BaAg2RuBr8 in P-1 by r2SCAN+rVV10 => ΔEf -0.89 eV/atom
Mg4SnBi in C2/m, #12 by r²SCAN => ΔEf -0.18 eV/atom
Li4NpO5 in I4/m, #87 by r2SCAN+U => ΔEf -2.60 eV/atom
Y6SiP2S3 in C2/m, #12 by r²SCAN => ΔEf -1.97 eV/atom
AuSCl in P-1, #2 by r2SCAN+rVV10 => ΔEf -0.26 eV/atom
La2Os2Cl in P63/mmc, #194 by r2SCAN+rVV10 => ΔEf -0.89 eV/atom
HgCrAsO6 in P312, #149 by r2SCAN+U => ΔEf -1.29 eV/atom
LaSc4Al5 in P4/mmm, #123 by r²SCAN => ΔEf -0.44 eV/atom
Sc6FeCu5 in Immm by r²SCAN => ΔEf -0.20 eV/atom
ThSnCl6 in P-31c, #163 by r2SCAN+rVV10 => ΔEf -2.00 eV/atom
Gd2H4Te in R-3m by r²SCAN => ΔEf -0.94 eV/atom
Hf2Ni5Cu2 in C2/m, #12 by r²SCAN => ΔEf -0.36 eV/atom